| crystal | case | theory | remark | TS C···O distance (bond cleavage) [Å] | abs(ν$_{imag}$) at the TS, rigid slab [cm-1] | q$_{Bader}$(ads) at the TS [e] | ZPE(TS) − ZPE(reactant state) [eV] |
|---|---|---|---|---|---|---|---|
| surface reaction HCOOH_ads → HCO_ads + OH_ads on Rh(211) with a Cl precoverage of 5.6 × 10¹⁴ atoms/cm² | A = 1.07 nm² | rev-vdW-DF2 | the barrier may be too high, as the path starts above the reactants' lowest state; the layer rearranges into a higher form than its reference, and a lower one may exist | 2.09 | 205 | -0.50 | -0.08 |